Calculated properties

Q: What does GGA-PBEsol give for Fe<sub>2</sub>Rh<sub>5</sub>Pt intermetallic [I4/mmm]?
A: The atomic volume is 13.5 A^3/atom.